Calculations on Si2H6 adsorbed on hydroxylated anatase TiO2(001), with 4.7 terminal OH per nm² (coverage 0.78 per nm², reacted: split into SiH4 (unbound) and SiH2 (on O), 1 Si-Si and 1 Si-H bonds opened and 1 Si-H bond formed) with RPBE-D3//r²SCAN+rVV10 (remark: not checked against measurements; electrons probably enter the slab's conduction band, so it's sensitive to the cell and method; the real surface's reconstruction is left out; other products may be lower) yield a reactive chemisorption energy, gas-phase reference (negative = exothermic) of -1.68 eV. Calculations on CH2 on H-terminated Si0.5Ge0.5(100)-(2×1), with one H per dimer atom (coverage 0.82 per nm², reacted: CH3 (with H from the surface, on Si)) with rev-vdW-DF2//r²SCAN+rVV10 (remark: not checked against measurements; one random arrangement of the alloy; other products may be lower) yield a reactive chemisorption energy, gas-phase reference (negative = exothermic) of -4.95 eV. With rev-vdW-DF2//r²SCAN+rVV10, we obtain for NH3 adsorbed on GaAs(110), with one OH on each top Ga and one H on each top As (coverage 0.74 per nm², reacted: NH4 (with H from the surface, unbound)) (remark: not checked against measurements; the surface is metastable, as it has a lower form; other products may be lower) a reactive chemisorption energy, gas-phase reference (negative = exothermic) of -1.30 eV. Calculations on WCl5 on hydroxylated monoclinic HfO2(-111) with 2.3 terminal and 2.3 bridging OH per nm² (coverage 0.76 per nm², reacted: split into WCl4 (on Hf and O) and Cl (on Hf), 1 W-Cl bond opened) with rev-vdW-DF2//r²SCAN+rVV10 (remark: not checked against measurements; other products may be lower) yield a reactive chemisorption energy, gas-phase reference (negative = exothermic) of -3.00 eV. With vdW-DF2, we obtain for WCl5 adsorbed on bare RuAl(110) (coverage 1.00 per nm², reacted: split into WCl3 (on Al and Ru) and 2 × Cl (on Al and Ru), 2 W-Cl bonds opened) (remark: the same calculation in r2SCAN+rVV10 missed its lab check; other products may be lower) a reactive chemisorption energy, gas-phase reference (negative = exothermic) of -3.50 eV. With RPBE-D3//r²SCAN+rVV10, we obtain for SiCl4 on the bare p(2×2)-reconstructed Si(100) surface with buckled dimers (coverage 0.85 per nm², reacted: split into SiCl3 (on Si) and Cl (on Si), 1 Si-Cl bond opened) (remark: the same calculation in r2SCAN+rVV10 missed its lab check; other products may be lower) a reactive chemisorption energy, gas-phase reference (negative = exothermic) of -2.34 eV. Calculations on hydroxylated wurtzite ZnO(10-10) with 3.0 terminal OH, 3.0 bridging OH and 3.0 H2O per nm², with MoO2Cl2 adsorbed (coverage 0.75 per nm², reacted: split into MoO3HCl (with OH from the surface, unbound) and Cl (on Zn), 1 Mo-Cl bond opened) with r²SCAN+rVV10 (remark: not checked against measurements; other products may be lower) yield a reactive chemisorption energy, gas-phase reference (negative = exothermic) of -1.56 eV. With vdW-DF2, we obtain for SF6 on O-precovered Ru(0001) (quarter monolayer, hcp hollows, 2×2 periodicity) (coverage 0.99 per nm², reacted: split into SF3 (unbound) and 3 × F (on Ru), 3 S-F bonds opened) (remark: not checked against measurements; other products may be lower) a reactive chemisorption energy, gas-phase reference (negative = exothermic) of -3.08 eV. Calculations on TiCl4 adsorbed on the bare (110) facet of W (coverage 0.88 per nm², reacted: split into TiCl2 (on W) and 2 × Cl (on W), 2 Ti-Cl bonds opened) with rev-vdW-DF2 (remark: the same calculation in r2SCAN+rVV10 missed its lab check; other products may be lower) yield a reactive chemisorption energy, gas-phase reference (negative = exothermic) of -3.61 eV. With RPBE-D3//r²SCAN+rVV10, we obtain for Al(NMe2)3 adsorbed on α-cristobalite SiO2(101) with 4.9 single silanols per nm² (coverage 0.61 per nm², reacted: AlC6H19N3 (with H from the surface, on O)) (remark: the same calculation in r2SCAN+rVV10 missed its lab check; counts from the monomer, though the vapour can be largely dimers; other products may be lower) a reactive chemisorption energy, gas-phase reference (negative = exothermic) of -2.93 eV. Calculations on Ga2Cl6 adsorbed on the bare (111) facet of Cu (coverage 1.14 per nm², reacted: split into Ga2Cl3 (on Cu) and 3 × Cl (on Cu), 4 Ga-Cl bonds opened) with rev-vdW-DF2 (remark: the same calculation in r2SCAN+rVV10 missed its lab check; other products may be lower) yield a reactive chemisorption energy, gas-phase reference (negative = exothermic) of -3.02 eV. Calculations on Si2Cl6 adsorbed on the bare (111) facet of Rh (coverage 1.01 per nm², reacted: split into 2 × SiCl2 (on Rh) and 2 × Cl (on Rh), 1 Si-Si and 2 Si-Cl bonds opened) with rev-vdW-DF2 (remark: the same calculation in r2SCAN+rVV10 missed its lab check; other products may be lower) yield a reactive chemisorption energy, gas-phase reference (negative = exothermic) of -5.07 eV. Calculations on ZnCl2 adsorbed on bare β-Ga2O3(010) (coverage 0.73 per nm², reacted: split into ZnCl (on Ga and O) and Cl (on Ga), 1 Zn-Cl bond opened) with HSE06-D3//r²SCAN+rVV10 (remark: not checked against measurements; the surface is metastable, as it has a lower form; other products may be lower) yield a reactive chemisorption energy, gas-phase reference (negative = exothermic) of -3.37 eV. With HSE06-D3//r²SCAN+rVV10, we obtain for MoO2Cl2 adsorbed on germanium (100)-(2×1) terminated with one H per dimer atom (coverage 0.78 per nm², reacted: its Mo on 1 Ge, 1 of its O on 1 Ge, inserted into a surface bond, and in the surface 1 Ge-Ge bond opened) (remark: not checked against measurements; other products may be lower) a reactive chemisorption energy, gas-phase reference (negative = exothermic) of -0.75 eV. With r²SCAN+rVV10, we obtain for HfCp2Me2 adsorbed on bare monoclinic WO3(001) (coverage 0.92 per nm², reacted: split into HfC11H13 (on O) and CH3 (on O), 1 Hf-C bond opened) (remark: not checked against measurements; electrons probably enter the slab's conduction band, so it's sensitive to the cell and method; other products may be lower) a reactive chemisorption energy, gas-phase reference (negative = exothermic) of -2.74 eV. With r²SCAN+rVV10, we obtain for HBr adsorbed on the hydroxylated bixbyite Y2O3 (111) surface (3.1 bridging OH nm⁻²) (coverage 0.52 per nm², reacted: split into Br (on Y) and H (on O), 1 Br-H bond opened) (remark: not checked against measurements; other products may be lower) a reactive chemisorption energy, gas-phase reference (negative = exothermic) of -3.07 eV.